Simulation summary

formula & space group & system & method & calculated smallest direct gap [eV] \\
\hline
Mo$_3$Se$_8$W & Pmm2 & (010) biaxial strain, ε = -1.5% & rev-vdW-DF2 & 0.999 \\